Simulation summary

rev-vdW-DF2 predicts that the reaction Si2H6* → 2 SiH3* on Mo(110) precovered with 8.9 Cl per nm² (1.12 nm² cell) (remark: this method missed its lab check on clean surfaces' barriers; the layer rearranges into a higher form than its reference, and a lower one may exist; any barrier to entering the layer is left out; only an estimate, as no saddle converged) has a transition-state energy relative to the gas-phase reactant of 1.02 eV.